Pb4S2SeTe (R3m), (11-20) surface, 4.4 Å film
functional: BLYP
E_vac − E_CBM: 2.85 eV

(11-20)-oriented ordered Ge₀.₇₅Si₀.₂₅ surface (R3m, rhombohedral), H-terminated 11.8 Å slab
functional: HSE06@PBE
E_vac − E_CBM: 3.19 eV

CuPt-ordered In2PAs (R3m), (11-20) surface, 6.3 Å film
functional: HSE06 hybrid DFT
E_vac − E_CBM: 4.29 eV

(110)-oriented chalcopyrite copper gallium selenide surface, 3.9 Å thick layer
functional: HSE06+D3(BJ)
E_vac − E_CBM: 3.30 eV
experimental value: CuGaSe2 (I-42d): electron affinity = 4 eV